GeRu2O6 in P-31m, #162 was studied in DFT (LDA), where its calculated band gap equals 0.0 eV.
Cu3Au-type VIr3 (-1.5% uniaxial strain along [001]) was studied in hybrid DFT (HSE06), where its density of states within about 0.2 eV of the Fermi level equals 0.344 states/eV per atom, its mean Fermi velocity equals 6.573 10⁵ m/s, its energy relative to the unstrained cell equals 4.591 meV/atom and its uniaxial stress, positive in tension equals -7.356 GPa.
Within optB88-vdW, InS in Pnnm, #58 (+1% biaxial strain in the (100) plane, other dimensions held) is found to have an energy relative to the unstrained cell of 1.703 meV/atom and a mean in-plane stress, positive in tension of 1.054 GPa.
W2IrPt in Cmmm, #65 was studied in optB88-vdW (remark: doubtful), where its mean Fermi velocity equals 4.546 10⁵ m/s.